Simulation summary

Compound  Space group  System  Functional  Remark  Ionization potential [eV]  lab value
2H-WTe2  P63/mmc  sheet, 2 layers  rev-vdW-DF2  -  4.87  -
antifluorite Li<sub>2</sub>S(111) surface  -  6.6 Å film  GGA-PBEsol  -  4.68  -
Mo2 S3 Se1  Pm  two-dimensional (2D) nanosheet, 1 layer  SCAN  doubtful  6.24  -
Ag3 P1 S4(100) surface  Pmn2<sub>1</sub>  11.3 Å film  GGA-PBEsol  -  5.61  -
B1 MgTe(110) surface  -  12.5 Å film  PBEsol+D3(BJ)  -  4.80  -
Al1 As1 In2 P2(11-20) surface  P3m1  8.3 Å film  GGA-PBE  -  5.30  -
S4 Se1 Zn5(100) surface  Imm2  5.7 Å film  PBE0@PBE  -  7.12  -
pyrite-type ZnSe2  Pa-3  (110) surface, 8.8 Å film  PBE0@PBE  -  6.16  -
Pt2 S2 Se3 Sn1 Te1  -  two-dimensional (2D) nanosheet  HSE  doubtful  6.13  -
Ge2Sc2SeTe4  Cm  (010) surface, 5.8 Å film  WC  -  5.04  -
Al1 Ga1 In1 P3(010) surface  Imm2  4.0 Å film  PBE+D3(BJ)  -  5.51  -
orthorhombic Ag<sub>2</sub>SO<sub>4</sub>(001) surface  -  12.3 Å film  LDA  -  6.48  -
2H-SnS<sub>2</sub>  -  two-dimensional (2D) nanosheet, 1 layer  r²SCAN+rVV10  -  7.08  SnS2 (P-3m1): ionisation energy 6.44 eV (single crystal, 300 K, slight surface contamination, possible band bending, XPS)
Ge1 I2 Y2  R-3m  two-dimensional (2D) nanosheet, 1 layer  LDA  -  4.74  -
A-type Y<sub>2</sub>O<sub>3</sub>(11-20) surface  -  7.3 Å film  GGA-PBE  -  4.37  -
demicheleite-(I) (BiSI)  Pnma  (010) surface, 6.2 Å film  GGA-PBEsol  -  5.49  BiSI (Pnma): ionisation energy 6.1 eV (approximate, BiOI contamination on sample surface)